DFT results

TiN(001)/amorphous Al2O3/TiN(001), Al atom (bonded to 1 N at 1.81 Å and 3 O at 1.81 to 1.84 Å; bonded to the added N; 3.6 Å into the amorphous Al2O3 from the electrode's outer plane) at N on O's site (2.1 Å into the amorphous Al2O3 from the electrode's outer plane) in a stack by r²SCAN ΔSCF (remark: atoms' shifts narrowly missed their lab check; one small model of the interface; the stack has a lower, rebuilt form; the shift's zero is unsure by a few tenths of an eV; the frozen core made Al's shifts 12% off in test molecules) => Al 2p XPS chemical shift from the mean binding energy 3–5.5 Å from the metal electrode in defect-free amorphous Al2O3 -0.69 eV
amorphous Al2O3 on β-Ga2O3(-201), Al atom (bonded to 5 O at 1.76 to 2.04 Å; 3.2 Å from the defect's centre; 3.8 Å into the amorphous Al2O3 from the interface) at an O vacancy (charge +2; 1.9 Å into the amorphous Al2O3 from the interface) in a stack by PBEsol ΔSCF on HSE06 geometries (remark: atoms' shifts narrowly missed their lab check; one small model of the interface; the glass has partly ordered; the frozen core made Al's shifts 12% off in test molecules) => Al 2p core-level shift (CLS) referenced to the same atom in the defect-free cell 1.36 eV, initial-state term of ΔEB(Al 2p) relative to the same atom in the defect-free model 1.37 eV, Al 2p ΔBE, final-state part (with defect minus without, same atom) -0.01 eV
sapphire (Al2O3), substitutional La impurity at the Al site adjacent to a missing Al atom, charge -3, atom: Al with 6 O at 1.84 to 1.98 Å, 2.4 Å from the defect by PBEsol ΔSCF on r²SCAN geometries (remark: such values missed their lab check, which had only other elements) => EB(Al 2p) − EB(Al 2p, perfect crystal) -1.50 eV
coherent epitaxial film of Al0.25Ga0.75N on the (0001) surface of GaN, Al atom (bonded to 3 N at 1.87 to 1.90 Å; 1.9 Å from the defect's centre; 6.2 Å into the Al0.25Ga0.75N from the interface at the N face (000-1) of GaN) at an N vacancy (charge 0; spin moment 1 μB; 6.1 Å into the Al0.25Ga0.75N from the interface at the Ga face (0001) of GaN) in a stack by r²SCAN ΔSCF on HSE06 geometries (remark: atoms' shifts narrowly missed their lab check; one small model of the interface; the alloy is an ordered stand-in; the mean of any spin-split line; includes a move of the unpaired electrons, which photoemission may not show; the frozen core made Al's shifts 12% off in test molecules) => EB(Al 2p) − ⟨EB⟩(Al 2p inside defect-free Al0.25Ga0.75N) -0.03 eV
amorphous SiO2 with an amorphous Al2O3 overlayer, Al atom (bonded to 1 H at 1.65 Å and 3 O at 1.71 to 1.74 Å; bonded to the added H; 2.3 Å into the amorphous Al2O3 from the interface) at an O vacancy with added 2 H (charge +2; 3.0 Å into the amorphous Al2O3 from the interface) in a stack by PBEsol ΔSCF on HSE06 geometries (remark: atoms' shifts narrowly missed their lab check; one small model of the interface; the frozen core made Al's shifts 12% off in test molecules) => ΔBE(Al 2p) vs. the interior mean of defect-free amorphous Al2O3 0.45 eV, Al 2p binding energy shift due to initial-state effects, relative to the line averaged over the interior of the amorphous Al2O3 before the defect is introduced 0.52 eV, Al 2p binding energy shift arising from final-state effects, relative to the average line inside the amorphous Al2O3 in the absence of the defect -0.07 eV
Al2O3 on a 4H-SiC(0001) substrate, Al atom (bonded to 2 O at 1.77 to 1.78 Å and 1 C at 1.97 Å; 1.9 Å from the defect's centre; 1.1 Å into the amorphous Al2O3 from the interface at the C face (000-1) of 4H-SiC) at an O vacancy (charge 0; 1.8 Å into the amorphous Al2O3 from the interface at the C face (000-1) of 4H-SiC) in a stack by HSE06 ΔSCF (remark: atoms' shifts narrowly missed their lab check; one small model of the interface; the frozen core made Al's shifts 12% off in test molecules) => ΔBE(Al 2p) vs. the interior mean of defect-free amorphous Al2O3 -0.85 eV
AlN, substitutional Ge impurity at the Al site adjacent to a substitutional S impurity at the N site, charge 0, atom: Al with 3 N at 1.85 to 1.86 Å and 1 S at 2.25 Å, 2.2 Å from the defect by HSE06 ΔSCF on r²SCAN geometries (remark: such values missed their lab check, which had only other elements) => EB(Al 2p) − EB(Al 2p, perfect crystal) 0.28 eV
amorphous InGaZnO4 with an amorphous Al2O3 overlayer, Al atom (bonded to 3 O at 1.78 to 1.79 Å and 2 F at 1.88 to 1.92 Å; bonded to the added F; 3.6 Å into the amorphous Al2O3 from the interface) at an O vacancy with added 2 F (charge 0; 2.3 Å into the amorphous Al2O3 from the interface) in a stack by HSE06 ΔSCF (remark: atoms' shifts narrowly missed their lab check; one small model of the interface; the frozen core made Al's shifts 12% off in test molecules) => ΔBE(Al 2p) vs. the interior mean of defect-free amorphous Al2O3 0.61 eV